Within r2SCAN+rVV10, the band of the O-H stretch of weakly hydrogen-bonded OH bonded to Si (the higher in wavenumber of 2 such; 2 modes per cell) at the reacting site before the step O-SiMe3* + Al2Me6 → O-Al2Me5* + SiMe4 (earlier: SiMe3(NMe2) binds at O-H and loses NMe2 as HNMe2) on α-cristobalite SiO₂(101) slab bearing 4.9 single silanols (≡Si-OH) per square nanometer of surface (A_cell = 1.6 nm²) (remark: such values missed their lab check in r2SCAN+rVV10; rough for a hydrogen-bonded group) is found to have a Morse-estimated fundamental ν01 of 3557 cm-1.

atomic nitrogen on Ru(0001) at a preadsorbed hfac coverage of 1.3 nm⁻² (1.59 nm² cell, hfac: hexafluoroacetylacetonate) was studied in r2SCAN+rVV10//rev-vdW-DF2 (remark: the same calculation in rev-vdW-DF2 missed its lab check on clean surfaces), where its energy of formation from NH₃(g) and H₂(g) equals -0.42 eV.

The reaction InMe3 → InMe2* + Me* (dissociative adsorption) on Al(111) clean surface (lateral cell area of 1.10 nm²) was studied in r2SCAN+rVV10, where its ΔE_ZPE of the intrinsic activation barrier (adsorbed state → TS) equals -0.01 eV, its change in the transition-state energy on including ZPE, versus separated reactants equals 0.01 eV, its zero-point energy correction to the adsorption energy before reaction equals 0.02 eV and its ZPE contribution to the overall reaction energy, from the separated reactants to the product equals 0.02 eV.

A La_Hf-Vac_O pair in HfO₂ (space group Pca2₁, #29) (charge 0, spin 1/2, on the O site with 3 Hf at a mean 2.10 Å, about C1 symmetry, nucleus: Hf with 6 O at 2.03 to 2.21 Å, 3.57 Å from the atom with the most spin) was studied in PBEsol on HSE06 geometries (remark: the electron may be partly the host's own), where its N↑ − N↓ in the atom's Voronoi cell equals 0.165 electrons.

the transition state of the gas-phase protolysis Ta(N(CH3)2)5 + CH3CH(CH3)OH → Ta(CH3CH(CH3)O)(N(CH3)2)4 + HN(CH3)2 (singlet pathway) was studied in ωB97X-D3(BJ), where its Ta···N separation in the bond undergoing cleavage equals 2.23 angstrom, its Mayer bond order of the scissile tantalum–nitrogen bond equals 0.63, its H···O separation in the bond undergoing cleavage equals 1.09 angstrom, its Mayer bond order of the scissile hydrogen–oxygen bond equals 0.61, its length of the forming Ta–O bond equals 2.27 angstrom and its forming-bond Ta-O Mayer BO equals 0.46.

Within r2SCAN, the substitutional-interstitial Ru-H pair (Ru on the Mo site) in Mo (space group Im3̄m, #229) (separated by 3.61 Å, 1 host atom adjacent to both, 4 Mo around H, 108-site supercell) (remark: not checked against measurements) is found to have a binding energy (positive for attraction) of -0.001 eV.

Within DD-PBE0 on HSE06 geometries, Sr on Hf's site next to Sr on Hf's site in HfZrO4 (space group Pc) (polar orthorhombic phase, Hf and Zr in alternate (001) planes, charge -1, spin 1/2, about C1 symmetry, nucleus: Sr with 8 O at 2.34 to 3.08 Å, part of the defect, 3.51 Å from the atom with the most spin) (remark: this charge is never the stable one; the isotropic part lacks core polarization) is found to have an a_iso(⁸⁷Sr) of -0.12 MHz and a b(⁸⁷Sr) (hyperfine convention A∥ = a + 2b) of -0.08 MHz.

Within r2SCAN ΔSCF on r2SCAN+rVV10 geometries, a surface O atom (bonded to Ga, and to Zn of the adsorbate; 0.1 Å above the adsorbate-free surface's top heavy atom) beside the adsorbed product of the step O-H* + ZnEt2 → O-ZnEt* + C2H6 on GaAs (110) face with all top gallium sites singly occupied by OH and all top arsenic sites singly occupied by hydrogen (at a coverage of 0.74/nm²) (remark: its lab check passed, but had no case like this; the surface is metastable, as it has a lower form; the product may have lower forms) is found to have an O 1s core-level binding energy (CLBE, from the surface's pre-adsorption vacuum level, aligned to one measured peak) of 533.79 eV.